First-principles data

compound  system  theory  remark  result
gas-phase dissociative electron attachment e⁻ + Ta(CH2Ph)Cl4 → Ta(CH2Ph)Cl3 + Cl⁻  -  ωB97M-V//ωB97X-D3(BJ)  not checked against measurements  thermochemical threshold E_th(0 K) 0.11 eV
fluorine-doped silicate glass (SiOF) with 7 at% F (Si36F8O68 supercell)  reaction Si-F + H2 → Si-H + HF of one molecule with one Si-F bond, at one 1.58 Å bond picked for a low product, with the attacked Si bonded to 1 F and 3 O, and the leaving F to 1 Si, at the transition state  r2SCAN+rVV10  the glass is a bond-switching model  q_Bader(attacked Si) 3.22 e; Bader charge of the leaving fluorine -0.77 e; Bader charge on the attacking H atom of the molecule -0.51 e; Bader effective charge of the H atom that undergoes transfer 0.48 e
B-tantalum pentoxide  point defect Li(Ta), growth conditions chosen to minimise the dopant's formation energy, chemical potentials of -3.48 eV (Li) and -8.07 eV (Ta) referenced to the elements  r2SCAN with HSE06 band edges  not checked against measurements  formation energy at the VBM for charge state +2 3.94 eV; formation energy at the VBM for charge state +1 4.74 eV; formation energy at the VBM for charge state 0 6.14 eV; formation energy at the VBM for charge state -1 7.79 eV; formation energy at the VBM for charge state -3 11.52 eV; formation energy at the VBM for charge state -4 13.16 eV
[Fe(OH)4]− in water  tetrahedral, sextet  ωB97M-V/SMD//B3LYP-D4 with 12 explicit outer waters  -  mean total intrinsic atomic orbital (IAO) charge of the outer-shell waters -0.38 e